Simulation summary

VPd2Ni (space group P4/mmm) | DFT-PBEsol | elastic stiffness coefficient c13 168.3 GPa | elastic stiffness coefficient c33 306.4 GPa | elastic stiffness coefficient c44 122.6 GPa | Poisson's ratio ν_H in the Hill approximation 0.316 | v_L (polycrystal) 5.734 km/s | polycrystalline shear wave velocity 2.974 km/s
K2Na2TiTe4 (space group C222), ε_biax = +2% in the (100) plane, all other strains zero | DFT-PBEsol (remark: without LO-TO splitting) | top zone-centre optical mode 285 cm⁻¹